Simulation summary

the Er-Ag-Pb compound ErAgPb [P6̄2m] was studied in r2SCAN meta-GGA, where its states at the Fermi level per eV per atom of its element (Er 5d) equals 0.26, its states at the Fermi level per eV per atom of its element (Ag 4d) equals 0.014, its states at the Fermi level per eV per atom of its element (Pb 6s) equals 0.002 and its states at the Fermi level per eV per atom of its element (Pb 6p) equals 0.079.

Within r2SCAN meta-GGA, titanium tantalum carbide (Ti₄Ta₂C₅) [C2/m] is found to have a quadrupole coupling size (Ta) of 1765 MHz and a highest NQR line (Ta) of 376 MHz.

lithium lead neptunium oxide (Li₂Pb₂NpO₆) [P3̄] was studied in r2SCAN+rVV10 shifted to the HSE06 gap, where its refractive index at 589 nm (across c) equals 2.21 and its refractive index at 589 nm (along c) equals 2.20.

LaRhGeSi₂ [I4mm] was studied in r2SCAN meta-GGA, where its unscreened plasma energy of free electrons equals 3.89 eV, its least unscreened plasma energy over polarisations equals 3.70 eV, its lowest plasmon equals 16.00 eV, its sunlight absorbed by an opaque piece equals 44 %, its daylight through a 10 nm film equals 24 % and its width of hyperbolic range equals 0.00 eV.

Within r2SCAN meta-GGA, the Th-Cu-In compound ThCu₂In [P6₃/mmc] is found to have an electrons per atom (filled shells, In 5s) of 1.2, a band centre from the Fermi level (filled shells, In 5s) of -5.90 eV, an electrons per atom (filled shells, In 5p) of 2.4 and a band centre from the Fermi level (filled shells, In 5p) of -2.32 eV.

Nb3V8Pt [R3m] was studied in r2SCAN meta-GGA, where its plasma frequency equals 3.04 eV, its rms Fermi velocity equals 2.31 ×10⁵ m/s, its resistivity times mean free path equals 14.6 ×10⁻¹⁶ Ω m², its lowest plasma frequency equals 2.81 eV, its highest plasma frequency equals 3.14 eV and its resistivity times mean free path along best axis equals 13.7 ×10⁻¹⁶ Ω m².

Within HSE06 hybrid DFT, cesium hexafluoronickelate(IV) [Fm3̄m] is found to have a computed band gap of 4.61 eV.

Within r2SCAN+rVV10, potassium cerium sulfide (KCe₂S₄) [Pnma] is found to have a net moment of 0.00 μB/atom.

the Nb-Au-Sn compound Nb₃AuSn [P2₁/m] was studied in r2SCAN meta-GGA, where its electrons per atom (filled shells, Sn 5p) equals 2.7 and its band centre from the Fermi level (filled shells, Sn 5p) equals -3.44 eV.

yttrium rhodium gallium germanide (YRh₂GaGe) [I4mm] was studied in r2SCAN meta-GGA, where its permittivity at 633 nm (ε1) equals -3.5 and its permittivity at 633 nm (ε2) equals 18.

Within r2SCAN meta-GGA, the Sc-Mn-Al compound Sc₃Mn₈Al [P1] is found to have a net moment of 0.00 μB/atom.

Within r2SCAN meta-GGA, the Sc-Mg-Ni compound Sc₄Mg₅Ni₂ [P2/m] is found to have an elastic constant (C44) of 24.3 GPa, an elastic constant (C55) of 22.9 GPa, an elastic constant (C66) of 8.7 GPa, an elastic constant (C15) of -3.6 GPa, an elastic constant (C25) of 8.3 GPa and an elastic constant (C35) of 7.8 GPa.